DFT results

* rutile SnO2 (P42/mnm), neutral O vacancy, 24-atom cell, O-rich: PBE (remark: doubtful: it includes the strain energy of another functional's geometry) formation energy 3.93 eV